Calculated properties

At the DFT-HSE06 level, orthorhombic Sr2Pd2Ag (Immm, No. 71) (+2.25% shear strain between [010] and [100]) shows a calculated band gap Eg of 0.00 eV. According to DFT-HSE06, tetragonal Li3Hg2In3Te8 (P-4, No. 81) has a me* of 0.15 m0. At the SCAN level, tetragonal LuCo2Ge2 (I4/mmm, No. 139) shows a calculated band gap Eg of 0.00 eV. According to TM, hexagonal LaCuO2 (P63/mmc, No. 194) (-0.5% biaxial strain in the (0001) plane) has a calculated smallest valence-to-conduction band gap at the same k-point of 2.465 eV. According to DFT-PBEsol, MgZrIrTl (F-43m) has a bulk modulus B0 of 138 GPa. According to DFT-PBEsol, tetragonal TiVNi2Si4 (P4/mmm, No. 123) has a formation energy per atom of -0.52 eV/atom. According to DFT-r2SCAN, Ca3Se2Te (P-3m1) (at 3 GPa) has a min. optical phonon freq. at Γ (imag. as negative) of 91.29 cm⁻¹, a mean κ_lat (T = 300 K) of 9.753 W/m-K, an in-plane (⊥ c) lattice thermal conductivity at 300 K of 9.582 W/m-K, a phonon thermal conductivity along the c-axis at 300 K of 10.09 W/m-K and a directionally averaged lattice thermal conductivity at 300 K without isotope scattering of 10.33 W/m-K. At the optB88-vdW level, tetragonal Ru4CoAl5 (P4/mmm, No. 123) shows a calculated band gap Eg of 0.00 eV. At the DFT-HSE06 level, monoclinic IrAgCu3 (Cm, No. 8) (+2.4% biaxial strain in the (001) plane) shows an electronic DOS in a window of about ±0.2 eV centered on the Fermi energy of 0.402 states/eV per atom, a strain energy Es of 14.88 meV atom⁻¹ and a mean in-plane stress (negative in compression) of 6.798 GPa. At the PET-OMat-S (machine-learned potential) level, monoclinic InGaSTe2 (Cc, No. 9) shows a volume of 33.0 Å³ per atom. According to Stillinger-Weber (force field), monoclinic ordered Cd0.25Zn0.75S0.75Te0.25 (Cm, No. 8) (+1.5% uniaxial strain along [100]) has a volume of 23.3 Å³ per atom. According to optB88-vdW, triclinic LuMoO4Cl (P-1, No. 2) (+2% biaxial strain in the (001) plane, other dimensions held) has a calculated smallest valence-to-conduction band gap at the same k-point of 2.950 eV. According to DFT-r2SCAN, cubic MnCu4In (F-43m, No. 216) has a calculated band gap Eg of 0.00 eV. According to v2-sregTM, trigonal TaWSe2Te2 (P3m1, No. 156) (+1% biaxial strain in the (0001) plane) has a calculated band gap Eg of 0.00 eV. At the MS1 level, trigonal ordered Ga0.5Al1.5NAs (P3m1, No. 156) shows a formation energy per atom of -0.39 eV/atom. At the DFT-HSE06 level, CdZnSn2As4 (I-4) (at 6 GPa) shows a volume of 24.7 Å³ per atom. At the DFT-PBEsol level, orthorhombic Sc2HfO5 (Cmcm, No. 63) shows a formation energy per atom of -3.60 eV/atom. According to DFT-PBEsol, CuAg (Pmmn) (remark: without LO-TO splitting) has a highest Γ-point phonon frequency of 209 cm⁻¹. According to MACE-MPA-0 (machine-learned potential), InGa3Sb3As (Pmm2) (+1.5% uniaxial strain along [100], other dimensions held) (remark: without LO-TO splitting) has a highest Γ-point phonon frequency of 214 cm⁻¹. At the DFT-HSE06 level, orthorhombic BaLaNaS3 (Cmcm, No. 63) shows a Γ-point frequency of the computational cell's topmost phonon branch of 303.3 cm⁻¹. According to DFT-PBEsol, tetragonal MgO (P42/mnm, No. 136) (-0.5% uniaxial strain along [110]) has a min. optical phonon freq. at Γ (imag. as negative) of 103.5 cm⁻¹, a mean κ_lat (T = 300 K) of 69.59 W/m-K, an in-plane (⊥ c) lattice thermal conductivity at 300 K of 62.35 W/m-K, a phonon thermal conductivity along the c-axis at 300 K of 84.07 W/m-K and a directionally averaged lattice thermal conductivity at 300 K without isotope scattering of 75.15 W/m-K. When unstrained MgO (Fm-3m) is measured, the thermal conductivity is 34.3 W/(m K) (298 K), the thermal conductivity is 36 W/(m K) (approximate value) and the thermal conductivity is 42 W/(m K) (298 K). At the DFT-HSE06 level, hexagonal ordered RbAgSe0.5Te0.5 (P-6m2, No. 187) (-3% biaxial strain in the (10-10) plane, other dimensions held) shows a calculated band gap Eg of 0.68 eV. According to DFT-HSE06, tetragonal W2TaMo3 (P4mm, No. 99) (remark: without LO-TO splitting) has a highest Γ-point phonon frequency of 285 cm⁻¹. At the evGW@r²SCAN level, InSbSe3 (Cmc21) (+1.5% uniaxial strain along [100]) shows a calculated band gap Eg of 0.61 eV. In the lab, unstrained InSbSe3 (α, orthorhombic) shows a band gap of 1.1 eV.